FeMn₂YSr₂O₉ (P3̄c1, no. 165)
functional: HSE06
E_f: -2.44 eV atom⁻¹